At the r2SCAN+D3(BJ) level, silicon ditelluride [Ibam, #72] shows a density of 4.519 g/cm³, a mean distance to the nearest neighbour of 2.523 Å, a lattice constant a of 6.777 Å, a lattice constant c of 6.436 Å and a mean distance from the Te site to its 2 nearest neighbours of 2.523 Å. Experiment gives SiTe2 (CdI2 type, P-3m1) a density of 4.39 g/cm³ (pycnometry). According to DFT-r2SCAN, ZrInZn2 [I-4m2] has a density of 7.465 g/cm³, a mean distance to the nearest neighbour of 2.905 Å, a lattice constant a of 4.109 Å, a lattice constant c of 8.875 Å and a mean distance from the Zn site to its 12 nearest neighbours of 2.984 Å.